YGaO3 (R3c) by GGA-PBEsol => polycrystalline P-wave velocity 6.235 km/s, transverse sound velocity v_t of the polycrystalline aggregate 3.353 km/s, Debye temperature derived from elastic moduli 497.7 K